DFT results

crystal; symmetry; system; method; result
akimotoite (magnesium metasilicate); No. 148; 300 K; r²SCAN; "cubic forces at classical thermal displacements percent of harmonic 10; four phonon percent of heat carrying phonons scattering 3; tunnelling percent of conductivity 2"
orthorhombic KP4N7; No. 62; 600 K; r²SCAN; "lattice thermal conductivity (a) 4.8 W/(m K); lattice thermal conductivity (b) 4.8 W/(m K); lattice thermal conductivity (c) 5.4 W/(m K)"